DFT results

orthorhombic CrNa2O4 [Cmcm]
functional: HSE06
calculated direct band gap: 4.28 eV

rhombohedral As2GeTe4 [R-3m]
functional: HSE06
calculated direct band gap: 0.68 eV

tetragonal BeKLiTe2 [I-4m2]
functional: r²SCAN+rVV10
calculated direct band gap: 2.60 eV

Zn(N3)2 [C2]
functional: HSE06
calculated direct band gap: 5.00 eV

triclinic K6Na3O9Rh2 [P-1]
functional: r2SCAN
calculated direct band gap: 0.68 eV

orthorhombic O3PbSi [P2_12_12_1]
functional: HSE06
calculated direct band gap: 4.80 eV

rhombohedral S6ScTb3 [R3]
functional: HSE06
remark: 4f levels left out
calculated direct band gap: 3.38 eV

monoclinic AlC2LiN4 [C2/m]
functional: HSE06
calculated direct band gap: 5.13 eV
ρ_calc: 2.41 g/cc
energy relative to competing phases: 85 meV per atom